PbS₄Sr₃ [P4/mmm] by r²SCAN => volume 27.4 Å³ per atom
Pb₂SeSn₂Te₃ [R3m], biaxial ε_∥ = -0.5%, (0001) plane by r2SCAN+SOC => energy relative to the unstrained cell 0.327 meV/atom, mean in-plane stress, positive in tension -0.306 GPa
O₃PdSr [P6₃22] by r²SCAN => hole mass (harmonic mean over directions) 2.617 m_e
Lu₅O₉Y [P3m1] by HSE06+BSE => refractive index at 589 nm with excitons 2.143
Cd₅HgS₄Te₂ [R3] by PET-MAD-S 1.6+D3(BJ) (machine-learned potential) (remark: without LO-TO splitting) => highest zone-center phonon frequency 276 cm⁻¹
BeHg₃S₄ [P4̄3m] by GGA-PBEsol => volume 21.9 Å³ per atom
K2CaCd2Te4 [C2/m] by r²SCAN => mean distance from the K site to its 10 nearest neighbours 3.829 Å
Ca₃Fe₂O₅ [Immm] by r²SCAN => density 4.190 g/cm³, mean distance to the nearest neighbour 2.063 Å, lattice constant a 3.246 Å, lattice constant b 3.826 Å, mean distance from the Fe site to its 4 nearest neighbours 1.932 Å
Cu₃Mo₄Pt [Cmm2] by GGA-PBEsol => formation energy 0.08 eV per atom
CuGaHg₂Te₄ [I4̄] by HSE => calculated band gap 0.54 eV
Al₄Cu₂Pt [Cmmm] by PET-OMAD-S (machine-learned potential) (remark: without LO-TO splitting) => highest zone-center phonon frequency 367 cm⁻¹
Cu₂Ga₃ [P3̄m1], +2.25% uniaxial strain parallel to [0001] by r²SCAN => lattice constant a 4.128 Å, lattice constant c 5.106 Å, density 7.410 g/cm³, mean distance to the nearest neighbour 2.499 Å, shortest distance from Cu to its first shell of neighbours 2.498 Å, longest distance from Cu to its first shell of neighbours 2.835 Å
MoNb [Cmmm] by r2SCAN-L => density of states within about 0.2 eV of the Fermi level 0.666 states/eV per atom, mean Fermi velocity 7.203 10⁵ m/s, energy relative to the CsCl type structure 47.22 meV/atom
Ga₅PtZr₃ [P6̄2m] by GGA-PBEsol => elastic constant C33 218.7 GPa, elastic constant C44 89.93 GPa, Poisson's ratio (Hill average) 0.294, longitudinal speed of sound in a polycrystal 5.069 km/s, transverse speed of sound in a polycrystal 2.738 km/s, elastic Debye temperature 353.6 K
Mg₂STe₃Zn₂ [Cm] by GGA-PBEsol (remark: without LO-TO splitting) => highest zone-center phonon frequency 340 cm⁻¹
Ge2Sn [Imm2] by r²SCAN => volume 26.7 Å³ per atom
IrRuW₂ [P4/mmm] by GGA-PBEsol => formation energy -0.12 eV per atom
Cs₅FH₄ [R3̄m] by GGA-PBEsol (remark: without LO-TO splitting) => highest zone-center phonon frequency 714 cm⁻¹
O₁₂Sc₆W [R3̄], shear strain of +5.4% between the [11̄00] and [0001] directions by SevenNet-0 (machine-learned potential) => energy relative to the unstrained cell 8.619 meV/atom, shear stress 4.364 GPa
BiPtTe [Pmn2₁], uniaxial ε_[001] = +2.4%, ε_⊥ = 0 by GGA-PBEsol => calculated band gap 0.00 eV [measured: unstrained BiPtTe (pyrite type): band gap = 0 eV (a metal, no gap)]
Al₆Nb₂Ni₃Rh [I4mm], external pressure of 20 GPa by r2SCAN+rVV10 => density of states within about 0.4 eV of the Fermi level 0.411 states/eV per atom
CF₂Sc₂ [P3̄m1] by r²SCAN => formation energy -2.74 eV per atom
CoNiPt₄ [P4/mmm] by MACE-MPA-0 (machine-learned potential) => formation energy -0.09 eV per atom
Nb₃ScZr₂ [P6̄2m] by MS-B86bl (remark: doubtful: it includes the strain energy of another functional's geometry) => formation energy 0.25 eV per atom